Computed values

## monoclinic ordered HfS1.5Se0.5 in Cm
rVV10 results
formation enthalpy: -1.20 eV/atom

## cubic GaCoMo4S8 in F-43m
MACE-MPA-0 (machine-learned potential) results
frequency of the lowest Γ-point optical mode (negative values denote imaginary frequencies): 98.34 1/cm

## Al3B3P4As2 in P3m1
TASK results
CBM effective mass: 0.43 m0

## cubic TlBiF6 in Fm-3m, +2.4% [001] uniaxial strain, lateral dimensions fixed
HLE17 results
CBM effective mass: 0.51 m0